{"compound": "WMo3S8", "system": "sheet, +1.5% uniaxial strain along a shortest lattice vector", "method": "Stillinger-Weber (force field)", "strain energy Es [meV atom⁻¹]": 2.006, "uniaxial stress as force per unit width (positive for tension) [N/m]": 1.504}
{"compound": "rhombohedral In3GaO6", "space_group": "R3, #146", "system": "-2.4% biaxial strain in the (0001) plane", "method": "PBE", "remark": "doubtful", "directionally averaged hole effective mass (harmonic mean) [mₑ]": 1.496}
{"compound": "KNaH2", "space_group": "P4/mmm", "system": "+4.5% shear strain between [110] and [001]", "method": "RPBE+D3", "remark": "without LO-TO splitting", "highest optical phonon frequency at Γ [1/cm]": 759}
{"compound": "CuMn2AsSe4", "space_group": "Cm", "method": "PBEsol", "calculated band-gap energy [eV]": 0.28}
{"compound": "Li2Ni2Ge2O7", "space_group": "Ama2", "method": "r²SCAN", "largest single-site spin moment (m_max) [μ_B]": 1.670}
{"compound": "rhombohedral CsRb2NiF6", "space_group": "R-3, #148", "method": "r²SCAN", "largest single-site spin moment (m_max) [μ_B]": 1.010}
{"compound": "N-phase NaNbO3", "method": "PBE", "polycrystalline transverse sound velocity [km s⁻¹]": 3.135, "Debye temperature ΘD from the average sound velocity [K]": 452.2}
{"compound": "trigonal Ga2AlAs3", "space_group": "P3m1, #156", "system": "on the lattice of Ga2AlP3", "method": "r²SCAN", "effective mass of electrons [mₑ]": 0.32}
{"compound": "rhombohedral Zr3N", "space_group": "R-3c, #167", "method": "PBE", "DOS at the Fermi level [states/eV per atom]": 0.826}
{"compound": "tetragonal Sr2TiSnO6", "space_group": "I4/m, #87", "system": "at 2 GPa", "method": "PBE", "average volume per atom [Å3/atom]": 12.8}
{"compound": "tetragonal RuO2", "space_group": "P4_2/mnm, #136", "system": "at 1.5 GPa", "method": "PBEsol", "density of electronic states g(E) within roughly 0.2 eV on either side of the Fermi level [states/eV per atom]": 0.565}
{"compound": "tetragonal InAuO", "space_group": "P4/mmm, #123", "method": "rSCAN", "density of electronic states g(E) within roughly 0.2 eV on either side of the Fermi level [states/eV per atom]": 0.272, "average Fermi velocity [10⁵ m/s]": 5.529}
{"compound": "inverse spinel MgGa2O4", "space_group": "Imma, #74", "system": "-2.4% uniaxial strain along [010], other dimensions held", "method": "HSE06@PBE", "calculated band-gap energy [eV]": 4.69}
{"compound": "monoclinic VCo2NiSi2", "space_group": "P2_1/m, #11", "method": "PBEsol", "density of electronic states g(E) within roughly 0.4 eV on either side of the Fermi level [states/eV per atom]": 0.873}
{"compound": "rhombohedral Li2Ca4AgCd", "space_group": "R-3m, #166", "method": "PBE", "min. optical phonon freq. at Γ (imag. as negative) [1/cm]": 55.72}
{"compound": "orthorhombic WMoN2", "space_group": "Pmma, #51", "method": "optB88-vdW", "remark": "doubtful: it includes the strain energy of another functional's geometry", "enthalpy of formation [eV/atom]": -0.69}
{"compound": "orthorhombic VSnO4", "space_group": "Cmmm, #65", "system": "+3.6% shear strain between [100] and [001]", "method": "PBEsol", "calculated band-gap energy [eV]": 0.00}
{"compound": "trigonal GaAlN2", "space_group": "P3m1, #156", "system": "+2% biaxial strain in the (0001) plane, other dimensions held", "method": "PBEsol", "εs": 10.0}
{"compound": "trigonal AlSbO4", "space_group": "P3_121, #152", "system": "at 1.5 GPa", "method": "PET-OMat-S (machine-learned potential)", "average volume per atom [Å3/atom]": 15.4}
{"compound": "cubic K2TaBiO6", "space_group": "Fm-3m, #225", "method": "MACE-MPA-0 (machine-learned potential)", "min. optical phonon freq. at Γ (imag. as negative) [1/cm]": 88.86}
{"compound": "cubic LaB6", "space_group": "Pm-3m, #221", "method": "WC", "min. optical phonon freq. at Γ (imag. as negative) [1/cm]": 187.2}
{"compound": "Ni4GeSi3", "space_group": "P21/m", "system": "on the lattice of Pt4GeSi3", "method": "PBE", "calculated band-gap energy [eV]": 0.00}
{"compound": "monoclinic YScTa2O8", "space_group": "P2, #3", "system": "+1.5% biaxial strain in the (001) plane", "method": "PBE", "remark": "doubtful", "effective mass of electrons [mₑ]": 2.05}
{"compound": "L12 ScGa3", "method": "r²SCAN", "shear modulus (VRH average) [GPa]": 42.46, "Young's modulus (Voigt–Reuss–Hill average) [GPa]": 108.4, "C11 [GPa]": 146.5, "C12 [GPa]": 47.66, "C44 [GPa]": 38.36, "isotropic Poisson ratio (VRH)": 0.276}
{"compound": "rhombohedral MgCa2Zn2O5", "space_group": "R3m, #160", "method": "MACE-MPA-0 (machine-learned potential)", "average volume per atom [Å3/atom]": 14.7}
{"compound": "trigonal Ge3Si", "space_group": "P3m1, #156", "system": "+2.4% uniaxial strain along [1-100]", "method": "GFN1-xTB (tight binding)", "strain energy Es [meV atom⁻¹]": 4.309, "uniaxial stress (tension positive) [GPa]": 2.326}
{"compound": "cubic perovskite AlLaO3", "method": "LDA", "remark": "doubtful", "directionally averaged hole effective mass (harmonic mean) [mₑ]": 0.830}
{"compound": "WS2", "system": "sheet, -2% biaxial strain in its plane", "method": "SevenNet-0 (machine-learned potential)", "remark": "without LO-TO splitting", "highest optical phonon frequency at Γ [1/cm]": 416}
{"compound": "MnBr2", "system": "sheet", "method": "PBE", "electron affinity (EA) [eV]": 4.43}
{"compound": "trigonal PtReS2Se2", "space_group": "P3m1, #156", "method": "rSCAN", "remark": "doubtful: it includes the strain energy of another functional's geometry", "enthalpy of formation [eV/atom]": -0.03}
{"compound": "tetragonal Ba2VNiO6", "space_group": "P4/mmm, #123", "method": "PET-OMat-S (machine-learned potential)", "C44 [GPa]": 85.28}
{"compound": "δ′-NbN", "space_group": "P63/mmc", "system": "at 20 GPa", "method": "r²SCAN", "density of electronic states g(E) within roughly 0.2 eV on either side of the Fermi level [states/eV per atom]": 0.171, "average Fermi velocity [10⁵ m/s]": 4.792}